First-principles data

LDA predicts that WMn2Pt (P4/mmm) (+1.6% uniaxial strain along [110]) has a N(E) within ~0.2 eV of E$_F$ of 0.959 states/eV per atom, a mean Fermi velocity ⟨v$_F$⟩ of 3.337 10⁵ m/s, a spin polarization ratio near the Fermi energy of -14.28 %, a largest atomic spin magnetic moment of 0.827 μB, an E(ε) − E(0) of 3.940 meV/atom and an applied uniaxial stress (σ > 0 for tension) of 6.400 GPa. GGA-PBEsol predicts that ZrCo$_2$P$_2$ (P$\bar{3}$m1) (uniaxial strain ε = +1% along [11$\bar{2}$0]) has a computed energy band gap of 0.00 eV. GGA-PBEsol predicts that MgSnSeO$_6$ (P312) has an isotropic shear modulus μ (Hill approximation) of 58.82 GPa, a Hill Young's modulus E$_H$ of 152.0 GPa, an elastic stiffness coefficient c$_{11}$ of 280.0 GPa, an elastic stiffness coefficient c$_{12}$ of 130.5 GPa and an elastic stiffness coefficient c$_{13}$ of 50.17 GPa. AM05 gives CrIr$_3$ (Pm$\bar{3}$m) (remark: without LO-TO splitting) a highest-frequency Γ mode without LO–TO splitting of 190 cm-1.